Simulation summary

We ran HISS on Cd3Mn3Se4Te2 (P3m1, #156) (same cell size and shape as Mg3Mn3Se4Te2) and found that its calculated electronic band gap is 1.2 eV.

We ran HSE on Sc2Nb2O7 (C2/m) and found that its heat of formation is -3.1 eV/atom.